Simulation summary

When K2BaFe6O11 (P4bm) is calculated with r2SCAN+U, the magnetization allowing for noncollinear spins is 0.00 T and the energy of the FM state above the lowest magnetic order (collinear or noncollinear) is 307 meV per magnetic atom.

We ran r2SCAN+U on MnFeIn2O6 (P31m) and found that its magnetization allowing for noncollinear spins is 0.00 T and its net magnetic moment per magnetic atom with unconstrained spin directions is 0.00 μB.

We ran r2SCAN+U on AlW3Mo2O12 (Cmmm) and found that its magnetization allowing for noncollinear spins is 0.00 T and its net magnetic moment per magnetic atom with unconstrained spin directions is 0.00 μB.

When MgFeCuAs2 (P3m1) is calculated with DFT (r2SCAN), the magnetization allowing for noncollinear spins is 0.00 T and the energy of the FM state above the lowest magnetic order (collinear or noncollinear) is 265 meV per magnetic atom.

When Na3SrCrW2ReO12 (P2/c) is calculated with r2SCAN+U, the magnetization allowing for noncollinear spins is 0.07 T and the net magnetic moment per magnetic atom with unconstrained spin directions is 0.71 μB.

When Cu3MgGeTc3O12 (R3) is calculated with r2SCAN+U, the magnetization allowing for noncollinear spins is 0.06 T and the net magnetic moment per magnetic atom with unconstrained spin directions is 0.19 μB.

We ran r2SCAN+U on Zn3Mn5O8 (R-3m) and found that its magnetization allowing for noncollinear spins is 0.00 T and its net magnetic moment per magnetic atom with unconstrained spin directions is 0.00 μB.

We ran r2SCAN+U on Fe3ScO6 (Ia-3) and found that its magnetization allowing for noncollinear spins is 0.00 T and its energy of the FM state above the lowest magnetic order (collinear or noncollinear) is 112 meV per magnetic atom.

We ran DFT (r2SCAN) on MgFe2O4 (R-3m) and found that its magnetization allowing for noncollinear spins is 0.00 T and its net magnetic moment per magnetic atom with unconstrained spin directions is 0.00 μB.

We ran r2SCAN+U on Fe3RhO6 (Ia-3) and found that its magnetization allowing for noncollinear spins is 0.00 T and its energy of the FM state above the lowest magnetic order (collinear or noncollinear) is 111 meV per magnetic atom.

We ran r2SCAN+U+rVV10 on FeOBr (P3m1) and found that its magnetization allowing for noncollinear spins is 0.00 T and its net magnetic moment per magnetic atom with unconstrained spin directions is 0.00 μB.

When Mn3Sc2In6Al13O36 (Cm) is calculated with DFT (r2SCAN), the magnetization allowing for noncollinear spins is 0.01 T and the energy of the FM state above the lowest magnetic order (collinear or noncollinear) is 227 meV per magnetic atom.

We ran r2SCAN+U+rVV10 on MnFe6In4AlO18 (Pnnm) and found that its magnetization allowing for noncollinear spins is 0.10 T and its energy of the FM state above the lowest magnetic order (collinear or noncollinear) is 217 meV per magnetic atom.

We ran DFT (r2SCAN) on Mn3P2 (R32) and found that its magnetization allowing for noncollinear spins is 0.00 T and its energy of the FM state above the lowest magnetic order (collinear or noncollinear) is 285 meV per magnetic atom.

We ran DFT (r2SCAN) on LaMn2Si2 (I4/mmm) and found that its magnetization allowing for noncollinear spins is 0.50 T and its energy of the FM state above the lowest magnetic order (collinear or noncollinear) is 173 meV per magnetic atom.

When LiFe3Pt2O9 (P63/mcm) is calculated with r2SCAN+U, the magnetization allowing for noncollinear spins is 0.00 T and the net magnetic moment per magnetic atom with unconstrained spin directions is 0.00 μB.